| Crystal | Case | Theory | Remark | Binding energy (positive if bound) relative to interstitial H 4.1 Å into the amorphous SiO2 (Fermi level at the VBM of amorphous InGaZnO4) [eV] |
|---|---|---|---|---|
| Si vacancy with added H near the interface of amorphous SiO2 on amorphous InGaZnO4 | d_int = 1.8 Å (in a-SiO2, from interface #1) | HSE06 hybrid DFT | one site in one model; includes a wider rearrangement of the stack; the passivant doesn't stay bonded at the defect; its depth differs with its charge; not checked against measurements | 0.26 |